DFT results

## bare (110)-oriented molybdenum surface, surface Mo atom (bonded to 10 Mo, and to Cl of the adsorbate; level with the adsorbate-free surface's top heavy atom; one of 3 alike) beside the adsorbed product of the step SiH2Cl2 → SiH2Cl* + Cl*, adsorbed at an areal density of 0.89/nm²
r2SCAN ΔSCF on r2SCAN+rVV10 geometries results
remark: its lab check passed, but had no case like this; the product may have lower forms
Mo 3d5/2 BE (vs. E_F, one-point calibration to experiment): 227.76 eV
E_B(Mo 3d5/2) − E_B(substrate Mo 3d5/2): -0.13 eV
initial-state component of the Mo 3d5/2 binding energy shift with respect to the substrate line: 0.02 eV
final-state (screening) contribution to the Mo 3d5/2 binding energy shift from the substrate line: -0.15 eV

## Zr at the coincidence heterointerface of Cu(111) on Si-terminated 3C-SiC(111), area per solute 0.72 nm², supercell with 13:9 surface cells, rotation angle 13.9°, in-plane strains in SiC of -1.4% and -1.4%
r2SCAN results
remark: this method missed its lab check; an idealized interface, with no sites tried inside the SiC; the conductor would break within itself first
Rice-Wang change in work of separation per solute atom, solute on the Cu fracture surface (negative if embrittling): 0.70 eV
ΔW_sep per unit area, solute staying with the Cu slab on separation: 0.16 J m⁻²